1. aqueous [La(OH)4(H2O)]⁻, distorted trigonal bipyramidal, singlet: B3LYP-D4/C-PCM with no outer waters minimum La–OH bond distance 2.392 Å, greatest lanthanum–oxygen distance to coordinated OH⁻ 2.404 Å, La–O distance to the aqua ligand 2.774 Å